With LDA, we obtain for B2 ScCu [Pm-3m] a density of states N(E) averaged over approximately EF ± 0.4 eV of 0.796 states/eV per atom.
With r2SCAN+rVV10, we obtain for a Br-on-Te substitution (Br_Te) (site 2 of 4) in TaW3Se4Te4 [P3m1] (1 out of 12) a density of states N(E) averaged over approximately EF ± 0.4 eV of 0.360 states/eV per atom.
With r2SCAN, we obtain for NiAl [R-3m] a density of states N(E) averaged over approximately EF ± 0.4 eV of 0.431 states/eV per atom.
Calculations on SrGa2Al2 [C2/m] with PBEsol yield a density of states N(E) averaged over approximately EF ± 0.4 eV of 0.263 states/eV per atom.
Calculations on CSi5 [P-6m2] with r2SCAN yield a density of states N(E) averaged over approximately EF ± 0.4 eV of 0.104 states/eV per atom.
With r2SCAN+SOC, we obtain for NbW2MoS8 [P-6m2] (remark: doubtful) a density of states N(E) averaged over approximately EF ± 0.4 eV of 0.184 states/eV per atom.
With vdW-DF2, we obtain for a neutral missing C atom (V_C) in Ti2CN [R-3m] (28-atom simulation cell) a density of states N(E) averaged over approximately EF ± 0.4 eV of 0.328 states/eV per atom.
Calculations on Al substituting for Si (site 1 of 3) in Ge4Si3C [R3m] (1 in 12) with GFN1-xTB (tight binding) yield a density of states N(E) averaged over approximately EF ± 0.4 eV of 0.230 states/eV per atom.
With PBE, we obtain for Pb4Hf2ZrNbO12 [I4/mmm] (remark: doubtful) a density of states N(E) averaged over approximately EF ± 0.4 eV of 0.201 states/eV per atom.
With PBE+D4, we obtain for MgCuO2 [Amm2] a density of states N(E) averaged over approximately EF ± 0.4 eV of 0.345 states/eV per atom.
With rVV10, we obtain for a Ga-on-Ge substitution (Ga_Ge) in WMoGeSi3 [Cm] (dopant: Ga, 16.7%) a density of states N(E) averaged over approximately EF ± 0.4 eV of 0.201 states/eV per atom.
With PBEsol, we obtain for ZrAl3 [Fmmm] (remark: doubtful: it relaxed to a cell whose proportions differ from the given one's by over 8%) a density of states N(E) averaged over approximately EF ± 0.4 eV of 0.284 states/eV per atom.